Calculated properties

Q: What does r²SCAN+rVV10 give for (AsF3)(BF3) in P2_12_12_1?
A: The net spin moment is 0.00 μ_B/atom.

Q: What does r²SCAN+rVV10 give for the PdTe15O31 (2 0 1) surface in P1?
A: The specific surface energy is 0.54 J m-2.

Q: What does r²SCAN give for V3Rh2 in I4/mmm?
A: The density ρ is 8.70 g/cm^3, the energy above the convex hull of competing phases is 87 meV/atom, the cohesive energy Ec is 5.30 eV per atom and the DOS at the Fermi level is 0.80 per eV per atom.

Task: estimate the r²SCAN result for Y4B in Cmcm.
Answer: volume 27.0 Å³/atom

Q: What does r²SCAN+rVV10 give for the AsTe3 (1 1 0) surface in Ia-3d?
A: The specific surface energy is 0.33 J m-2.

Task: estimate the r²SCAN+rVV10 result for CuInAsO5 in Pbam.
Answer: highest magnetic moment on any atom 0.69 Bohr magnetons, magnetization 0.00 T and energy by which FM order is favored over the best competing order -12.2 meV per magnetic atom

Task: estimate the r²SCAN fit to orders result for Mg2PdF6 in P-31m (transition: Néel).
Answer: mean-field Néel temperature T_N from energy mapping 25 K, Curie-Weiss temperature from energy mapping -23 K, spin-wave bandwidth (total-energy mapping method) 7 meV and spin-wave velocity vsw from exchange constants fitted to different magnetic orders 4.3 km s⁻¹

Task: estimate the HSE06 result for LiCa3OsO6 in R-3c.
Answer: calculated minimum direct band gap 2.73 eV, density ρ 5.16 g/cm^3 and energy above the convex hull of competing phases -31 meV/atom